First-principles data

## one Mo atom on free-standing pristine monolayer 1H-WSe2, at 6% biaxial tension
RPBE on r2SCAN+rVV10 geometries results
remark: the same calculation in r2SCAN+rVV10 missed its lab check; may not be converged
energy at the penetration transition state, referenced to the free atom: -0.53 eV

## one phosphorus atom on free-standing single-layer hexagonal BN containing a single nitrogen vacancy, the relaxed defect's two sides differ, and one is called the upper
r2SCAN+rVV10 results
remark: r2SCAN+rVV10 missed the one such barrier measured
E_TS for permeation (relative to the free atom): -5.02 eV
energy relative to an adatom on the pristine sheet (at the transition state for passing through): -4.88 eV